compound, case, method, electron affinity χ [eV]
alumotantite (AlTaO4), "(010) face, film 5.6 angstroms in thickness", PBEsol, 3.07